DFT results

Compound; Symmetry; System; experiment; Functional; Remark; Result
ordered TaSi₁.₅Ge₀.₅C₂; R3m; at a pressure of 6 GPa; -; GGA-PBEsol; -; density of states within about 0.2 eV of the Fermi level 0.300 states/eV per atom
tetragonal SrHfO3; I4/mcm; -; SrHfO3 (Pnma): static permittivity 28 (single crystal); r²SCAN; doubtful: two programs disagree under PBEsol; static dielectric constant 34